Computed values

With r²SCAN, we obtain for an interstitial I atom in PdGe₆₄ in R3̄m, No. 166 a ΔV on adding one I atom of 46.1 Å³ and a Δμ_tot of the cell upon incorporation of a single I atom of 0.00 μB.
With r2SCAN+rVV10, we obtain for an interstitial I atom in CdHg₂Te₂S in Cmc2₁, No. 36 a ΔV on adding one I atom of 40.4 Å³ and a Δμ_tot of the cell upon incorporation of a single I atom of 0.00 μB.